Sn solute at the Σ5(210)[001] STGB in fcc Ir, one solute atom per 0.83 nm² | GGA-PBEsol (remark: the same calculation in r2SCAN missed its lab check) | segregation energy at the most stable site, relative to a substitutional site in bulk Ir (negative = favorable segregation) -1.10 eV